Task: estimate the r2SCAN+rVV10 result for Cs₂HgPdBr₆ [I4/mmm, #139].
Answer: share of the equilibrium shape on {001} 2.1 %

Task: estimate the r2SCAN+rVV10 result for Tb₅SiTe₄ [I4/m, #87].
Answer: share of the equilibrium shape on {001} 35.5 %

Task: estimate the r²SCAN result for Rb₃Nb(O₂)₄ (rubidium tetraperoxoniobate) [I4̄2m, #121].
Answer: share of the equilibrium shape on {001} 6.8 %

Q: What does r2SCAN+rVV10 give for YPd₄Al₈ [I4/mmm, #139]?
A: The share of the equilibrium shape on {001} is 0.7 %.

Q: What does r²SCAN give for Sc₄TiN₄ [I4/m, #87]?
A: The share of the equilibrium shape on {001} is 30.6 %.

Q: What does r²SCAN give for RuSn2 [I4/mcm]?
A: The share of the equilibrium shape on {001} is 0.0 %.

Q: What does r2SCAN+rVV10 give for Hg₂Cd [I4/mmm, #139]?
A: The share of the equilibrium shape on {001} is 0.0 %.

Task: estimate the r2SCAN+rVV10 result for Sr2Au2Hg [P4/mbm].
Answer: share of the equilibrium shape on {001} 0.3 %

Q: What does r²SCAN give for SrIrGe₃ [I4mm, #107]?
A: The share of the equilibrium shape on {001} is 0.0 %.